DFT (r2SCAN) predicts that Fe substituting for Co (site 1 of 2) in LiCo2 [P63/mmc] (1 in 24) (remark: doubtful: it includes the strain energy of another functional's geometry) has a substitutional energy of 0.02 eV.

DFT-PBE gives a substitutional sulfur impurity at the nitrogen site in TiTaCN [R3m, no. 160] (1 out of 7) (remark: doubtful: it includes the strain energy of another functional's geometry) a substitutional energy of 2.40 eV.

PBE+D3(BJ) predicts that substitutional tellurium in gray arsenic [R-3m, no. 166] (1 out of 32) (remark: doubtful: it includes the strain energy of another functional's geometry) has a substitutional energy of 0.67 eV.

MACE-MPA-0 (machine-learned potential) gives C substituting for N (site 4 of 4) in Ge3Si3N8 [Imm2] (1 in 16) a substitutional energy of 2.65 eV.